Computed values

At the r2SCAN level, an In atom (bonded to 5 O; to 6 O without the defect; 3.06 Å from the defect) at interstitial H (charge -1; as H on metal; nearest metals In at 1.9 Å, In at 2.1 Å, Zn at 2.7 Å, Zn at 2.9 Å and In at 3.1 Å) in amorphous In-Ga-Zn oxide (In:Ga:Zn = 5:1:6) (remark: such values missed their lab check, which had only other elements; a learned potential made the glass; usually not the lowest form at this charge) shows a quadrupole coupling C_Q of ¹¹⁵In of 214 MHz and a field-gradient asymmetry η of 0.56.
At the r2SCAN level, an In atom (bonded to 4 O at 2.01 to 2.10 Å) in amorphous indium gallium zinc oxide with an atomic ratio of In:Ga:Zn = 2:3:1 (pristine structure from quench run 4) (remark: such values missed their lab check, which had only other elements; a learned potential made the glass) shows a quadrupole coupling C_Q of ¹¹⁵In of -315 MHz and a field-gradient asymmetry η of 0.58.
At the r2SCAN level, an In atom (bonded to 5 O at 2.04 to 2.19 Å) in amorphous indium gallium zinc oxide with an atomic ratio of In:Ga:Zn = 1:2:1 (pristine structure from quench run 8) (remark: such values missed their lab check, which had only other elements; a learned potential made the glass) shows a quadrupole coupling C_Q of ¹¹⁵In of 289 MHz and a field-gradient asymmetry η of 0.10.
At the HSE06 on r2SCAN geometries level, an In atom (bonded to 6 O; 2.50 Å from the defect) at interstitial H (charge +1; as a hydroxyl; nearest metals In at 2.5 Å, In at 2.5 Å, In at 2.6 Å, In at 3.1 Å and Ga at 3.3 Å) in amorphous indium gallium zinc oxide with an atomic ratio of In:Ga:Zn = 3:2:1 (remark: such values missed their lab check, which had only other elements; a learned potential made the glass) shows a quadrupole coupling C_Q of ¹¹⁵In of 288 MHz.
According to HSE06 on r2SCAN geometries, an In atom (bonded to 5 O; 3.01 Å from the defect) at an O vacancy (charge 0; the missing O was bonded to 3 In; nearest metals In at 1.7 Å, In at 2.3 Å, In at 2.5 Å, In at 3.0 Å and In at 3.2 Å) in In-Zn-O in the amorphous phase (In:Zn at. ratio 2:1) (remark: such values missed their lab check, which had only other elements; a learned potential made the glass; the structure isn't a minimum in HSE06) has a quadrupole coupling C_Q of ¹¹⁵In of 123 MHz.
According to LAK on r2SCAN geometries, an In atom (bonded to 4 O and 1 H; to 5 O without the defect; 1.97 Å from the defect) at an O vacancy holding one H (charge -1; as H on metal; the missing O was bonded to 3 In and 1 Ga; nearest metals In at 2.1 Å, In at 2.2 Å, Ga at 2.5 Å, In at 2.7 Å and In at 3.6 Å) in In-Ga-O in the amorphous phase (In:Ga at. ratio 3:1) (remark: such values missed their lab check, which had only other elements; a learned potential made the glass; it may ionize in a larger cell; metals trap two of the electrons, and in HSE06 such forms are almost never as stable as charge +1) has a quadrupole coupling C_Q of ¹¹⁵In of 249 MHz.
According to r2SCAN, an In atom (bonded to 5 O and 1 H; to 6 O without the defect; 1.90 Å from the defect) at an O vacancy holding two H (charge 0; as two H on metals; the missing O was bonded to 2 In and 1 Zn; nearest metals Zn at 2.0 Å, In at 2.2 Å, In at 2.5 Å, Zn at 2.7 Å and In at 3.5 Å) in In-Zn-O in the amorphous phase (In:Zn at. ratio 5:1) (remark: such values missed their lab check, which had only other elements; a learned potential made the glass; includes a lasting rearrangement of the glass) has a quadrupole coupling C_Q of ¹¹⁵In of -211 MHz and a field-gradient asymmetry η of 0.72.
According to LAK on r2SCAN geometries, an In atom (with a share of the trapped electrons; neighbours O at 2.16, 2.17, 2.25, 2.26 and 2.61 Å; nearest metal Zn at 2.62 Å; 2.06 Å from the defect) at an O vacancy (charge 0; the missing O was bonded to 2 In and 1 Zn; nearest metals Zn at 1.3 Å, In at 2.1 Å, In at 2.2 Å, Ga at 2.9 Å and Ga at 3.0 Å) in amorphous In-Ga-Zn oxide (In:Ga:Zn = 2:1:3) (remark: such values missed their lab check, which had only other elements; a learned potential made the glass) has a quadrupole coupling C_Q of ¹¹⁵In of 267 MHz and a field-gradient asymmetry η of 0.78.
At the r2SCAN level, an In atom (bonded to 6 O; 3.15 Å from the defect) at interstitial H (charge +1; as a hydroxyl; nearest metals In at 2.5 Å, In at 2.6 Å, In at 2.7 Å, In at 2.8 Å and In at 2.9 Å) in amorphous In2O3 (remark: such values missed their lab check, which had only other elements; a learned potential made the glass) shows a quadrupole coupling C_Q of ¹¹⁵In of 265 MHz and a field-gradient asymmetry η of 0.60.
According to HSE06 on r2SCAN geometries, an In atom (bonded to 6 O at 2.07 to 2.39 Å) in amorphous indium gallium zinc oxide with an atomic ratio of In:Ga:Zn = 10:1:1 (pristine structure from quench run 7) (remark: such values missed their lab check, which had only other elements; a learned potential made the glass) has a quadrupole coupling C_Q of ¹¹⁵In of 274 MHz.
At the r2SCAN level, an In atom (bonded to 6 O; 3.49 Å from the defect) at an O vacancy holding one H (charge +1; as H on metal; the missing O was bonded to 1 In and 3 Zn; nearest metals In at 1.8 Å, Zn at 2.1 Å, Zn at 2.3 Å, Zn at 3.1 Å and Zn at 3.3 Å) in amorphous In-Zn oxide (In:Zn = 1:1) (remark: such values missed their lab check, which had only other elements; a learned potential made the glass; includes a lasting rearrangement of the glass) shows a quadrupole coupling C_Q of ¹¹⁵In of 162 MHz and a field-gradient asymmetry η of 0.22.
At the HSE06 on r2SCAN geometries level, an In atom (neighbours O at 2.24, 2.24, 2.26, 2.28, 2.31 and 2.36 Å; H at 1.91 Å; nearest metal Ga at 3.33 Å; 1.91 Å from the defect) at an O vacancy holding one H (charge +1; as H on metal; the missing O was bonded to 4 In; nearest metals In at 2.0 Å, In at 2.3 Å, In at 2.4 Å, In at 2.5 Å and In at 3.3 Å) in amorphous In-Ga oxide (In:Ga = 2:1) (remark: such values missed their lab check, which had only other elements; a learned potential made the glass; includes a lasting rearrangement of the glass; the sign means little, as η is near 1) shows a quadrupole coupling C_Q of ¹¹⁵In of -129 MHz and a field-gradient asymmetry η of 0.91.
According to HSE06 on r2SCAN geometries, an In atom (bonded to 5 O at 2.05 to 2.23 Å) in amorphous In-Ga-Zn oxide (In:Ga:Zn = 4:1:1) (defect-free, quenched sample 7) (remark: such values missed their lab check, which had only other elements; a learned potential made the glass) has a quadrupole coupling C_Q of ¹¹⁵In of 312 MHz.
At the r2SCAN level, an In atom (bonded to 6 O; 3.92 Å from the defect) at an O vacancy (charge 0; the missing O was bonded to 2 In and 2 Ga; nearest metals In at 1.9 Å, Ga at 2.1 Å, Ga at 2.2 Å, In at 2.4 Å and Zn at 2.9 Å) in amorphous indium gallium zinc oxide with an atomic ratio of In:Ga:Zn = 2:1:2 (remark: such values missed their lab check, which had only other elements; a learned potential made the glass; it may ionize in a larger cell) shows a quadrupole coupling C_Q of ¹¹⁵In of 110 MHz and a field-gradient asymmetry η of 0.57.
At the r2SCAN level, an In atom (bonded to 6 O; 4.00 Å from the defect) at an O vacancy holding one H (charge -1; as H on metal; the missing O was bonded to 1 In and 2 Ga; nearest metals Ga at 1.8 Å, In at 2.1 Å, Ga at 2.4 Å, In at 3.0 Å and Ga at 3.6 Å) in In-Ga-O in the amorphous phase (In:Ga at. ratio 1:2) (remark: such values missed their lab check, which had only other elements; a learned potential made the glass; it may ionize in a larger cell; metals trap two of the electrons, and in HSE06 such forms are almost never as stable as charge +1) shows a quadrupole coupling C_Q of ¹¹⁵In of -201 MHz and a field-gradient asymmetry η of 0.46.
According to HSE06 on r2SCAN geometries, an In atom (bonded to 5 O at 2.08 to 2.26 Å) in In-Ga-O in the amorphous phase (In:Ga at. ratio 1:5) (pristine structure from quench run 3) (remark: such values missed their lab check, which had only other elements; a learned potential made the glass) has a quadrupole coupling C_Q of ¹¹⁵In of -251 MHz.
At the HSE06 on r2SCAN geometries level, an In atom (bonded to 5 O at 2.06 to 2.31 Å) in amorphous In-Zn oxide (In:Zn = 1:2) (defect-free, quenched sample 5) (remark: such values missed their lab check, which had only other elements; a learned potential made the glass; the sign means little, as η is near 1) shows a quadrupole coupling C_Q of ¹¹⁵In of 243 MHz.
At the HSE06 on r2SCAN geometries level, an In atom (neighbours O at 2.06, 2.10, 2.11, 2.11 and 2.28 Å; nearest metal Zn at 2.99 Å; 2.26 Å from the defect) at an O vacancy (charge +2; the missing O was bonded to 4 In; nearest metals In at 2.3 Å, In at 2.5 Å, In at 2.6 Å, Zn at 3.2 Å and In at 3.4 Å) in amorphous indium gallium zinc oxide with an atomic ratio of In:Ga:Zn = 4:2:3 (remark: such values missed their lab check, which had only other elements; a learned potential made the glass) shows a quadrupole coupling C_Q of ¹¹⁵In of 219 MHz and a field-gradient asymmetry η of 0.18.
At the HSE06 on r2SCAN geometries level, an In atom (with a share of the trapped electrons; neighbours O at 2.18, 2.22, 2.37 and 2.41 Å; nearest metal Zn at 2.70 Å; 1.45 Å from the defect) at an O vacancy with one H 3.0 Å away (charge -1; as H on metal; the missing O was bonded to 1 In and 2 Zn; the metals nearest to the vacant site are In at 1.5 Å, Zn at 1.7 Å, Zn at 2.6 Å, Ga at 3.1 Å and Zn at 3.1 Å) in amorphous indium gallium zinc oxide with an atomic ratio of In:Ga:Zn = 1:1:4 (remark: such values missed their lab check, which had only other elements; a learned potential made the glass; metals trap two of the electrons, and in HSE06 such forms are almost never as stable as charge +1) shows a quadrupole coupling C_Q of ¹¹⁵In of -233 MHz and a field-gradient asymmetry η of 0.43.
At the r2SCAN level, an In atom (bonded to 5 O at 2.09 to 2.21 Å) in amorphous In-Ga oxide (In:Ga = 1:1) (defect-free, quenched sample 5) (remark: such values missed their lab check, which had only other elements; a learned potential made the glass) shows a quadrupole coupling C_Q of ¹¹⁵In of 84 MHz and a field-gradient asymmetry η of 0.74.
At the HSE06 on r2SCAN geometries level, an In atom (bonded to 5 O; 3.62 Å from the defect) at an O vacancy holding one H (charge +1; as H on metal; the missing O was bonded to 1 In, 1 Ga and 1 Zn; nearest metals Ga at 1.9 Å, In at 2.1 Å, Zn at 2.2 Å, Ga at 3.5 Å and Zn at 3.6 Å) in amorphous indium gallium zinc oxide with an atomic ratio of In:Ga:Zn = 1:4:1 (remark: such values missed their lab check, which had only other elements; a learned potential made the glass) shows a quadrupole coupling C_Q of ¹¹⁵In of 177 MHz.
According to LAK on r2SCAN geometries, an In atom (bonded to 5 O and 1 H; to 5 O without the defect; 1.93 Å from the defect) at an O vacancy with one H 3.7 Å away (charge +1; as H on metal; the missing O was bonded to 3 In and 1 Zn; the metals nearest to the vacant site are Zn at 1.6 Å, In at 2.1 Å, In at 2.6 Å, Zn at 3.0 Å and In at 3.0 Å) in amorphous In-Ga-Zn oxide (In:Ga:Zn = 5:1:3) (remark: such values missed their lab check, which had only other elements; a learned potential made the glass) has a quadrupole coupling C_Q of ¹¹⁵In of 126 MHz.
According to r2SCAN, an In atom (bonded to 5 O and 1 H; to 6 O without the defect; 2.16 Å from the defect) at an O vacancy with one H 2.0 Å away (charge -1; as H on metal; the missing O was bonded to 3 In; the metals nearest to the vacant site are In at 1.7 Å, In at 1.7 Å, In at 2.2 Å, Ga at 3.6 Å and Ga at 3.6 Å) in amorphous indium gallium zinc oxide with an atomic ratio of In:Ga:Zn = 3:1:2 (remark: such values missed their lab check, which had only other elements; a learned potential made the glass; metals trap two of the electrons, and in HSE06 such forms are almost never as stable as charge +1) has a quadrupole coupling C_Q of ¹¹⁵In of -126 MHz and a field-gradient asymmetry η of 0.71.
At the r2SCAN level, an In atom (bonded to 6 O at 2.06 to 2.46 Å) in amorphous In-Ga-Zn oxide (In:Ga:Zn = 3:1:1) (defect-free, quenched sample 6) (remark: such values missed their lab check, which had only other elements; a learned potential made the glass) shows a quadrupole coupling C_Q of ¹¹⁵In of -252 MHz and a field-gradient asymmetry η of 0.85.